DFT results

r2SCAN predicts that Cs₂Y₂MgZnSe₆ (Amm2) has a crystal density of 4.464 g cm⁻³, an average nearest-neighbour interatomic distance of 2.754 Å, a cell length a of 11.09 Å, a unit-cell parameter b of 4.205 Å, a cell parameter along the c axis of 16.07 Å and a mean interatomic distance between zinc and its 4 nearest neighbouring atoms of 2.501 Å. r2SCAN predicts that Hg₅S₂Se₂Te (I4̄m2) has a crystal density of 7.693 g cm⁻³, an average nearest-neighbour interatomic distance of 2.647 Å, a cell length a of 4.380 Å, a cell parameter along the c axis of 30.43 Å and a Hg-site bond length averaged over the 4 nearest neighbours of 2.669 Å. r2SCAN gives Co4AlInGaGe (Pmm2) a crystal density of 8.618 g cm⁻³, an average nearest-neighbour interatomic distance of 2.451 Å, a cell length a of 2.943 Å, a unit-cell parameter b of 4.129 Å, a cell parameter along the c axis of 8.243 Å and a mean interatomic distance between indium and its 14 nearest neighbouring atoms of 2.751 Å. r2SCAN predicts that TaMoIr2 (I-4m2) has a crystal density of 17.88 g cm⁻³, an average nearest-neighbour interatomic distance of 2.762 Å, a cell length a of 3.906 Å, a cell parameter along the c axis of 8.049 Å and a Mo-site bond length averaged over the 12 nearest neighbours of 2.790 Å. r2SCAN gives Sc4Ti4Si3Ge (I4mm) a crystal density of 4.013 g cm⁻³, an average nearest-neighbour interatomic distance of 2.732 Å, a cell length a of 5.498 Å, a cell parameter along the c axis of 14.46 Å, a mean interatomic distance between silicon and its 9 nearest neighbouring atoms of 2.767 Å and a mean interatomic distance between germanium and its 9 nearest neighbouring atoms of 2.781 Å. r2SCAN gives MoRuRhSi (I4/mmm) a crystal density of 10.13 g cm⁻³, an average nearest-neighbour interatomic distance of 2.537 Å, a cell length a of 3.973 Å, a cell parameter along the c axis of 13.62 Å, a mean interatomic distance between ruthenium and its 13 nearest neighbouring atoms of 2.702 Å and a mean interatomic distance between rhodium and its 13 nearest neighbouring atoms of 2.703 Å. r2SCAN gives Sc₃Se₂O₂ (C2/m) a crystal density of 4.634 g cm⁻³, an average nearest-neighbour interatomic distance of 2.308 Å, a cell length a of 10.75 Å, a unit-cell parameter b of 3.348 Å, a cell parameter along the c axis of 6.537 Å and a cell angle beta (conventional cell) of 98.50 deg. PBEsol predicts that ZrIr2Fe (P4/mmm) has a crystal density of 15.08 g cm⁻³, an average nearest-neighbour interatomic distance of 2.732 Å and a mean interatomic distance between iron and its 12 nearest neighbouring atoms of 2.746 Å. r2SCAN gives Ba₃In₂As₂P₂ (C2) a crystal density of 4.991 g cm⁻³, an average nearest-neighbour interatomic distance of 2.817 Å, a cell length a of 14.24 Å, a unit-cell parameter b of 11.05 Å, a cell parameter along the c axis of 7.217 Å and a cell angle beta (conventional cell) of 90.20 deg. r2SCAN predicts that In₅GaN₄As₂ (P1) has a crystal density of 6.468 g cm⁻³, an average nearest-neighbour interatomic distance of 2.170 Å, a cell length a of 6.388 Å, a unit-cell parameter b of 6.392 Å, a cell parameter along the c axis of 6.468 Å and a mean interatomic distance between indium and its 2 nearest neighbouring atoms of 2.190 Å. r2SCAN predicts that MgHg₂Zn₃Se₆ (P3m1) has a crystal density of 5.944 g cm⁻³, an average nearest-neighbour interatomic distance of 2.509 Å, a cell length a of 4.145 Å, a cell parameter along the c axis of 20.57 Å and a Se-site bond length averaged over the 4 nearest neighbours of 2.553 Å. r2SCAN predicts that spinel cadmium aluminate has a crystal density of 5.208 g cm⁻³, an average nearest-neighbour interatomic distance of 1.964 Å, a cell length a of 8.376 Å and an Al-site bond length averaged over the 6 nearest neighbours of 1.940 Å. r2SCAN gives Nb3NiMo4 (P4/mmm) a crystal density of 9.462 g cm⁻³, an average nearest-neighbour interatomic distance of 2.708 Å, a cell length a of 3.226 Å, a cell parameter along the c axis of 12.16 Å and a Ni-site bond length averaged over the 8 nearest neighbours of 2.621 Å. r2SCAN gives Al₃GaN₃As (Cm) a crystal density of 4.226 g cm⁻³, an average nearest-neighbour interatomic distance of 1.992 Å, a cell length a of 12.32 Å, a unit-cell parameter b of 3.334 Å, a cell parameter along the c axis of 5.757 Å and a cell angle beta (conventional cell) of 117.2 deg. r2SCAN gives MgCd₂HgO₄ (R3m) a crystal density of 6.936 g cm⁻³, an average nearest-neighbour interatomic distance of 2.105 Å, a cell length a of 3.468 Å, a cell parameter along the c axis of 35.43 Å and a Hg-site bond length averaged over the 4 nearest neighbours of 2.255 Å. HSE06 gives ordered Sr₀.₇₅Ca₀.₂₅O (Pm3̄m) (uniaxial [001] strain of -1%) a crystal density of 4.656 g cm⁻³, an average nearest-neighbour interatomic distance of 2.518 Å, a distance from calcium to the closest atom in its first coordination shell of 2.518 Å, a d_max from Ca to its first coordination shell of 2.549 Å and a mean strain normal to the load axis of 0.217 %. r2SCAN gives RuGe (Pm3̄m) a crystal density of 10.57 g cm⁻³, an average nearest-neighbour interatomic distance of 2.607 Å, a cell length a of 3.010 Å and a Ge-site bond length averaged over the 8 nearest neighbours of 2.607 Å. r2SCAN predicts that La2Au2S5O (P1) has a crystal density of 6.171 g cm⁻³, an average nearest-neighbour interatomic distance of 2.347 Å, a cell length a of 4.307 Å, a unit-cell parameter b of 7.353 Å, a cell parameter along the c axis of 7.482 Å and a mean shortest distance from O to any other atom of 2.145 Å. r2SCAN gives PtCuGa (P6₃/mmc) a crystal density of 13.33 g cm⁻³, an average nearest-neighbour interatomic distance of 2.511 Å, a cell length a of 4.166 Å, a cell parameter along the c axis of 5.443 Å and a Cu-site bond length averaged over the 3 nearest neighbours of 2.405 Å. HSE06 gives NbFe2In (Fm-3m) (-1% biaxial strain in the (110) plane) a crystal density of 9.630 g cm⁻³, an average nearest-neighbour interatomic distance of 2.600 Å, a distance from niobium to the closest atom in its first coordination shell of 2.598 Å, a d_max from Nb to its first coordination shell of 2.632 Å and a relative change in the (110) interplanar spacing of 0.590 %. r2SCAN gives KGeTaO₅ (C2/c) a crystal density of 5.639 g cm⁻³, an average nearest-neighbour interatomic distance of 1.902 Å, a cell length a of 7.045 Å, a unit-cell parameter b of 9.208 Å, a cell parameter along the c axis of 7.497 Å and a cell angle beta (conventional cell) of 115.5 deg. r2SCAN+D3(BJ) gives Hf₃STe₂Se₃ (P1) a crystal density of 7.201 g cm⁻³, an average nearest-neighbour interatomic distance of 2.653 Å, a cell length a of 6.581 Å, a unit-cell parameter b of 6.590 Å, a cell parameter along the c axis of 7.395 Å and a mean interatomic distance between selenium and its 3 nearest neighbouring atoms of 2.670 Å. PBEsol predicts that HfNbWAl9 (Fmm2) has a crystal density of 6.163 g cm⁻³, an average nearest-neighbour interatomic distance of 2.686 Å, a cell length a of 5.421 Å, a unit-cell parameter b of 8.529 Å, a cell parameter along the c axis of 16.27 Å and a Hf-site bond length averaged over the 12 nearest neighbours of 2.823 Å. r2SCAN predicts that Al7NAs6 (R3m) has a crystal density of 3.687 g cm⁻³, an average nearest-neighbour interatomic distance of 2.332 Å, a cell length a of 3.902 Å, a cell parameter along the c axis of 66.86 Å and an average distance from the Al site to the atoms in its nearest-neighbour shell of 2.388 Å. PBEsol gives V₉Ti₂Re (Cmmm) a crystal density of 7.554 g cm⁻³, an average nearest-neighbour interatomic distance of 2.552 Å, a cell length a of 4.212 Å, a unit-cell parameter b of 12.89 Å, a cell parameter along the c axis of 5.993 Å and a mean interatomic distance between rhenium and its 8 nearest neighbouring atoms of 2.601 Å. HSE06 predicts that CuAlSnS₄ (I4̄) has a crystal density of 3.603 g cm⁻³, an average nearest-neighbour interatomic distance of 2.294 Å, a cell length a of 5.476 Å, a cell parameter along the c axis of 10.37 Å and a Cu-site bond length averaged over the 4 nearest neighbours of 2.346 Å. Experiment gives CuAlSnS4 (spinel, Fd-3m) a density of 4.171 g/cm³ (X-ray density). PBEsol gives PdMn7 (Fm-3m) (-1% biaxial strain in the (001) plane) (remark: doubtful) a crystal density of 9.220 g cm⁻³, an average nearest-neighbour interatomic distance of 2.470 Å, a distance from palladium to the closest atom in its first coordination shell of 2.470 Å, a d_max from Pd to its first coordination shell of 2.517 Å and a relative change in the (001) interplanar spacing of 2.686 %. PBEsol predicts that AlWN₃ (P2₁/m) has a crystal density of 6.544 g cm⁻³, an average nearest-neighbour interatomic distance of 1.866 Å, a cell length a of 5.517 Å, a unit-cell parameter b of 3.061 Å, a cell parameter along the c axis of 7.720 Å and a cell angle beta (conventional cell) of 100.2 deg. r2SCAN gives Nb₂Ge (P4/nmm) a crystal density of 8.317 g cm⁻³, an average nearest-neighbour interatomic distance of 2.657 Å, a cell length a of 3.756 Å, a cell parameter along the c axis of 7.313 Å and an average distance from the Nb site to the atoms in its nearest-neighbour shell of 2.709 Å. r2SCAN predicts that ordered SiS₀.₅Se₁.₅ (C2) has a crystal density of 3.534 g cm⁻³, an average nearest-neighbour interatomic distance of 2.217 Å, a cell length a of 10.62 Å, a unit-cell parameter b of 5.865 Å, a cell parameter along the c axis of 5.767 Å and a cell angle beta (conventional cell) of 121.7 deg. r2SCAN predicts that In₂AlP₂As (I4̄m2) has a crystal density of 4.421 g cm⁻³, an average nearest-neighbour interatomic distance of 2.490 Å, a cell length a of 4.111 Å, a cell parameter along the c axis of 17.49 Å and an In-site bond length averaged over the 4 nearest neighbours of 2.580 Å. r2SCAN predicts that WMo2 (P4/nmm) has a crystal density of 13.23 g cm⁻³, an average nearest-neighbour interatomic distance of 2.731 Å, a cell length a of 3.156 Å, a cell parameter along the c axis of 9.474 Å and a W-site bond length averaged over the 14 nearest neighbours of 2.918 Å.